Calculated properties

We ran PET-OMat-S (machine-learned potential) on Hf3N4 (C2/m) (-1.5% biaxial strain in the (001) plane) and found that its energy relative to the unstrained cell is 7.439 meV/atom and its mean in-plane stress, positive in tension is -6.152 GPa.

We ran DFT-PBEsol on Ba2AgAuSb2 (Pc) (+1% uniaxial strain along [100], other dimensions held) and found that its energy relative to the unstrained cell is 0.693 meV/atom and its uniaxial stress, positive in tension is 0.720 GPa.

We ran DFT-PBEsol on rock-salt CdS (Fm-3m) (+0.5% [110] uniaxial strain) and found that its energy relative to the unstrained cell is 0.141 meV/atom and its uniaxial stress, positive in tension is 0.468 GPa.

When Cu2CdSnSeTe3 (Cm) (+3% uniaxial strain along [010], other dimensions held) is calculated with DFT (r2SCAN), the energy relative to the unstrained cell is 6.553 meV/atom and the uniaxial stress, positive in tension is 2.365 GPa.